Simulation summary

formula & symmetry & functional & result \\
\hline
Mg2NbIr5B2 & P4/mbm & r²SCAN & reflectance at a wavelength of 450 nm 48 %; reflectance at a wavelength of 550 nm 48 %; reflectance at a wavelength of 633 nm 50 %; reflectance at a wavelength of 650 nm 50 % \\
Ta3VSe6 & P6322 & r²SCAN & dNN(V–Se) 2.56 Å; dNN(Ta–Se) 2.59 Å \\
Ga(NO2)(NO3)4 & I-4 & r2SCAN+rVV10 & me* (DOS) 40 m_0; 300 K effective density of conduction-band states NC 6.3e+21 cm⁻³; gap to the next-higher conduction band 0.00 eV; hole effective mass 19 m_0; hole DOS mass mdh 13 m_0; hole effective density of states (Nv) at room temperature 1.2e+21 cm⁻³ \\
SrCaZnSi3 & Fmmm & r²SCAN & strontium 4d density of states at the Fermi energy per eV per strontium atom 0.57; calcium 3d density of states at the Fermi energy per eV per calcium atom 0.60; zinc 3d density of states at the Fermi energy per eV per zinc atom 0.011; silicon 3p density of states at the Fermi energy per eV per silicon atom 0.21 \\
U3Si2C2 & I4/mmm & r²SCAN & volume-normalised absorption cross-section of a small spherical particle in water over 400–700 nm 14 μm²/μm³; volume-normalised absorption cross-section of a small spherical particle in water over 700–1350 nm 4.2 μm²/μm³ \\
TiPt2Cu & I4/mmm & r²SCAN & dNN(Pt–Cu) 2.70 Å; dNN(Ti–Pt) 2.70 Å \\
C13H17NO2S & P-1 & r2SCAN+rVV10 & C 2p orbital occupancy per atom 2.8; band center ε_2p − E_VBM of occupied C states -4.46 eV; H 1s orbital occupancy per atom 0.7; band center ε_1s − E_VBM of occupied H states -4.89 eV; O 2p orbital occupancy per atom 4.5; band center ε_2p − E_VBM of occupied O states -3.63 eV \\
Y3Bi2Sb & P-3m1 & r2SCAN+rVV10 & mean atoms-in-molecules (AIM) basin volume for Y 17.2 Å3; mean atoms-in-molecules (AIM) basin volume for Bi 44.4 Å3; mean atoms-in-molecules (AIM) basin volume for Sb 43.1 Å3 \\